Simulation summary

Crystal & Space group & Functional & Average volume per atom [Å3/atom] \\
\hline
ScInO$_3$ & R32, no. 155 & SevenNet-l3i5+D3(BJ) (machine-learned potential) & 12.4 \\